Simulation summary

Crystal	Space group	Theory	Cell volume per atom [Å3/atom]
ordered Hf0.5Ti0.5F3	Fm-3m, No. 225	r2SCAN+U	17.6